DFT-HSE06 gives H_i near a-SiO2 on β-Ga2O3(010) (2.1 Å into the β-Ga2O3 from interface 2, bonded to 1 O at charge +1, bonded to 1 O at charge -1) (remark: one site in one model; shallow levels aren't counted) a stable charge across the gap of β-Ga2O3 of 1 e.